Calculated properties

At the HSE06+D3 level, NbSe7F48 (space group R-3) (remark: the magnetic order is undecided) shows a magnetic moment of 0.02 μ_B/atom.

According to r2SCAN meta-GGA, SrCoAsH (space group P4/nmm) has a bulk elastic modulus of 63 GPa.